Simulation summary

According to HISS, B on Si's site next to a vacancy of O in α-quartz SiO2 in P3221 (net spin 0 μB at charge +1 and 1 μB at charge 0, in a metastable form at charge 0) (remark: this method missed its lab check) has a (0/+) charge transition level above the VBM of 5.98 eV and a (0/+) charge transition level below the CBM of 2.99 eV. At the r2SCAN meta-GGA level, an oxygen–zinc divacancy (V(O)–V(Zn)) in indium gallium zinc oxide (InGaZnO₄) in P2/m (with its cations ordered, on the O site with 2 Ga + 2 Zn neighbours at a mean 1.99 Å, net spin 1 μB at charge +1 and 0 μB at charge 0) (remark: one charge is never the lowest (negative U); such energies were too low in their lab check) shows a vertical luminescence energy for conduction-band electron capture, initial defect charge +1 of 1.37 eV and a vertical hole photoionization energy of the defect in charge state +1 of 0.42 eV.